At the DFT (LDA) level, LiTlI2 in I4/mcm shows a volumetric mass density of 6.45 g/cm3. At the r2SCAN+rVV10 level, tetragonal calcium pernitride in No. 139 shows a formation energy of -0.72 eV per atom. At the r2SCAN+rVV10 level, orthorhombic SiTeSe in No. 24 shows a net magnetic moment μ of 0.00 μ_B/atom. According to r2SCAN+rVV10, tetragonal BiPd2Th2 in No. 127 has a volumetric mass density of 12.10 g/cm3, an energy relative to competing phases of -12 meV atom⁻¹, a cohesive energy of 5.72 eV per atom and a total DOS at the Fermi energy of 0.58 per eV per atom.